DFT results

formula  space group  case  method  computed electronic band gap [eV]  measured
indium gallium aluminum arsenide (In3Ga2AlAs6)  P3m1, no. 156  -  HSE06  0.79  -
Bi2O2Se  I4/mmm, no. 139  -  LDA  0.48  -
HfGeTa2O8  Pmm2, no. 25  -  r2SCANh  1.80  -
LiGaO2  P41212  -  RPBE  3.07  LiGaO2 (Pna21): band gap = 5.2 eV
magnesium calcium chloride (MgCaCl4)  -  2D slab  HSE06  6.88  -
TiSSe  -  sheet, +1.2% uniaxial strain in its plane, at right angles to a shortest lattice vector  PBEsol  0.00  -
SnSi3O8  P2/m, no. 10  -  HSE06@PBE  4.99  -
zirconium tin oxide (ZrSnO4)  Cmmm, no. 65  under biaxial strain of -1% in the (010) plane  HSE06  4.03  -
MgCu2SiSe4  Pmn21  -4.5% uniaxial strain along [100]  r²SCAN  1.34  -
HfTi2SiO8  Pm  -1.5% uniaxial strain along [010]  LDA  1.68  -
SnF2Br2  Cmmm, no. 65  -  HSE06  2.40  -
YCl3  P63/m  -2.4% uniaxial strain along [0001], other dimensions held  PBEsol  3.86  -